Computed values

According to DD-r²SCANH, NaCl-type barium oxide has a theoretical maximum bandgap in the neighbourhood of the Fermi energy of 4.091 eV and a theoretical energy separation between the highest filled and lowest empty states of 4.091 eV. Experimentally, it has a band gap of 4.2 eV (single crystal).
According to r²SCAN+D3(BJ), a two-dimensional structure of ordered W0.75Mo0.25STe has a theoretical maximum bandgap in the neighbourhood of the Fermi energy of 1.375 eV and a theoretical energy separation between the highest filled and lowest empty states of 1.375 eV.